Computed values

Crystal; Space group; Case; Method; Work function Φ [eV]
GaSi64(100) surface; P-43m; terminated by 8 Si over 8 Si, 8 Si, 8 Si, 8 Si, 8 Si and GaSi8; r2SCAN meta-GGA; 4.89